Cu₂NiPt (C2/m), (010) slab, 6.6 Å thick film by optB88-vdW (remark: doubtful: it includes the strain energy of another functional's geometry) -> E_surf 2.29 J m⁻²
cubic gallium(III) antimonide, (110) slab, 4.3 Å thick film by PET-OMat-S (machine-learned potential) -> E_surf 0.38 J m⁻²
zinc-blende GaN (F-43m), (110) surface, 9.5 Å film by r²SCAN+SOC (remark: doubtful: it includes the strain energy of another functional's geometry) -> E_surf 2.02 J m⁻²
tetragonal AGS, (110) slab, 8.0 Å thick film by DFT (LDA) (remark: doubtful: it includes the strain energy of another functional's geometry) -> E_surf 0.55 J m⁻²
Si₂CGe (I4̄2d), (110) slab, 3.5 Å thick film by SevenNet-0 (machine-learned potential) -> E_surf 0.74 J m⁻²
orthorhombic platinum monosilicide (Pnma), (100) slab, 5.7 Å thick film by RPBE (remark: doubtful: it includes the strain energy of another functional's geometry) -> E_surf 1.37 J m⁻²
hafnium zirconate (Pc), (010) slab, 10.1 Å thick film by DFT-PBEsol -> E_surf 1.88 J m⁻²
TaSiC₂ (P3m1), (112̄0) slab, 6.4 Å thick film by DFT (LDA) (remark: doubtful: it includes the strain energy of another functional's geometry) -> E_surf 2.32 J m⁻²
Cd₃SeTe₂ (Imm2), (010) slab, 6.9 Å thick film by DFT-PBEsol (remark: doubtful: it includes the strain energy of another functional's geometry) -> E_surf 0.30 J m⁻²
CdMgSSe (P3m1), (112̄0) slab, 8.3 Å thick film by DFT-PBEsol -> E_surf 0.40 J m⁻²
NbHfN₂ (P6̄m2), (112̄0) slab, 9.1 Å thick film by DFT-PBE -> E_surf 2.32 J m⁻²
W₂Ti (C2/m), (100) slab, 11.8 Å thick film by PET-MAD-S 1.6 (machine-learned potential) -> E_surf 3.32 J m⁻²
InCd (P4/nmm), (110) slab, 8.9 Å thick film by PW91 -> E_surf 0.45 J m⁻²
Cu₃Mn₂ (C2/m), (100) slab, 7.3 Å thick film by DFT-PBEsol -> E_surf 2.08 J m⁻²
ZrTi₂CN₂ (P3m1), (112̄0) slab, 7.7 Å thick film by DFT-PBEsol -> E_surf 3.03 J m⁻²
Mo₃W (Immm), (010) slab, 4.4 Å thick film by DFT-r2SCAN (remark: doubtful: it includes the strain energy of another functional's geometry) -> E_surf 2.99 J m⁻²
FeB-type titanium monosilicide, (001) slab, 7.4 Å thick film by rev-vdW-DF2 (remark: doubtful: it includes the strain energy of another functional's geometry) -> E_surf 2.68 J m⁻²
CdAg₂Li (Fm3̄m), (110) slab, 4.6 Å thick film by DFT-PBEsol -> E_surf 0.82 J m⁻²
LiPt2Sn (P63/mmc), (10-10) surface, 11.7 Å film by SevenNet-0 (machine-learned potential) -> E_surf 1.04 J m⁻²
rock-salt potassium hydride, (001) slab, 11.2 Å thick film by DFT-PBEsol -> E_surf 0.15 J m⁻²
B₃P₂Sb (P3m1), (112̄0) slab, 8.5 Å thick film by DFT (LDA) (remark: doubtful: it includes the strain energy of another functional's geometry) -> E_surf 1.60 J m⁻²
sodium tellurate(IV) (Pma2), (100) slab, 5.3 Å thick film by DFT-r2SCAN -> E_surf 0.42 J m⁻²
niobium digermanide (I4/mmm), (001) slab, 12.7 Å thick film by DFT-r2SCAN (remark: doubtful: it includes the strain energy of another functional's geometry) -> E_surf 1.22 J m⁻²
InScYN₃ (I4mm), (110) slab, 9.4 Å thick film by PET-OMat-S (machine-learned potential) -> E_surf 0.79 J m⁻²
Sn₃C₂Ge (P3m1), (112̄0) slab, 7.6 Å thick film by DFT-PBE -> E_surf 0.72 J m⁻²
NbTa₂C₃ (P3̄m1), (101̄0) slab, 8.2 Å thick film by DFT (LDA) (remark: doubtful: it includes the strain energy of another functional's geometry) -> E_surf 3.79 J m⁻²
C2Si (P3m1), (11-20) surface, 5.9 Å film by DFT-PBE -> E_surf 1.30 J m⁻²
FeB-type hafnium monosilicide, (100) slab, 10.2 Å thick film by DFT-PBEsol -> E_surf 2.69 J m⁻²
TiZrSr₂O₆ (I4/m), (100) slab, 5.6 Å thick film by SevenNet-l3i5 (machine-learned potential) -> E_surf 0.80 J m⁻²
Cd₂HgS₂Se (P3m1), (112̄0) slab, 6.3 Å thick film by PBE+D3 (remark: doubtful: it includes the strain energy of another functional's geometry) -> E_surf 0.49 J m⁻²
CoIn₂Na₃O₆ (C2/m), (010) slab, 14.1 Å thick film by DFT (LDA) (remark: doubtful: it includes the strain energy of another functional's geometry) -> E_surf 1.49 J m⁻²
nisbite (nickel diantimonide), (010) slab, 6.3 Å thick film by DFT-PBEsol -> E_surf 1.07 J m⁻²